HSEsol run on Rh2S3 (R-3c), (0001) surface, 10.6 Å film finished: electron affinity (EA) = 4.8 eV
DFT-PBEsol run on SiO2, (001) film, about 9 Å thick finished: calculated direct band gap = 3.704 eV
DFT (LDA) run on ordered HgS0.5Te0.5 (R3m) finished: cell parameter a = 4.328 Å, c lattice constant = 21.32 Å, ρ_calc = 8.081 g/cm3, mean nearest-neighbour distance = 2.585 Å, minimum atomic pair distance r_min = 2.502 Å
DFT-PBEsol run on CoNiSi2 (P21) finished: cell parameter a = 4.423 Å, cell length b = 4.431 Å, c lattice constant = 4.433 Å, ρ_calc = 6.643 g/cm3, mean nearest-neighbour distance = 2.324 Å, β angle of the conventional unit cell = 90.23 °
DFT-PBEsol run on ordered ZrSi0.5Ge0.5 (Pmn21), (1 0 0) facet, 3.8 Å film finished: workfunction = 3.9 eV
DFT-PBEsol run on Nb4WCN4 (P3m1), F replacing C (FC), 1 in 4 finished: N(E) within ~0.4 eV of E_F = 0.228 states/eV per atom
DFT-PBEsol run on Zn2AsI (P3m1), (11-20) facet, 8.3 Å film finished: surface energy σ = 0.3 J m-2
SevenNet-0+D3(BJ) (machine-learned potential) run on ordered Sb2S1.5Se1.5 (Pm), Cl replacing S (ClS) (site 5 of 6), 1 in 12 finished: ΔE_sub = -0.7 eV
spline MEAM (force field) run on Mo (Im-3m), (311) surface, 4.7 Å film finished: surface energy σ = 3.1 J m-2; vs measured: Mo (bcc, Im-3m): mean surface energy = 2.2 J/m²
DFT-PBEsol run on BaAg2TiSe4 (I222), (0 1 0) facet, 7.5 Å film finished: electron affinity (EA) = 4.3 eV
DFT-PBEsol run on W2MoGe2Si4 (Fmm2), Ti replacing W (TiW) (next to 2 Ge and 8 Si), 1 in 6 finished: N(E) within ~0.4 eV of E_F = 0.245 states/eV per atom
WC run on KSnAs, (10-10) film, about 7 Å thick finished: E_vac − E_VBM = 3.2 eV